Ir₃MgN (Pm3̄m) by MS2 -> calculated band-gap energy 0.00 eV
InAlSb₂ (P3m1), +1.8% shear strain between [11-20] and [0001] by r²SCAN+rVV10 -> calculated band-gap energy 0.88 eV
LuYIn₂O₆ (Imm2) by DFT (PBEsol) -> calculated band-gap energy 1.95 eV
Hf3Nb3CrN7 (Cm), +0.75% biaxial strain in the (010) plane by DFT (PBE) -> calculated band-gap energy 0.00 eV